Calculated properties

At the DD-r2SCAN level, an Au substitutional paired with a C substitutional (AuSi–CSi) in diamond cubic Si (Fd-3m) (μ_tot(q = 0) = 1 μB, μ_tot(q = -1) = 2 μB) (remark: the spin is unsure; such values missed their lab check) shows an emission FWHM at 0 K for electron capture in charge state 0 of 0.11 eV and an emission FWHM at 0 K for hole capture in charge state -1 of 0.10 eV. At the r2SCAN meta-GGA level, P substituting for Si at the C-core basal-plane 30° Shockley partial in SiC (P6_3mc) (4H polytype, Burgers vector 1/3⟨1-100⟩, line along ⟨11-20⟩, glide plane (0001), core structure: glide set, with its core atoms paired along the line, one defect per 12.3 Å of line) (remark: not checked against measurements) shows a charge transition level ε(+1/0) at the dislocation core, relative to the bulk VBM of 1.11 eV and a charge transition level ε(0/-1) at the dislocation core, relative to the bulk VBM of 1.52 eV.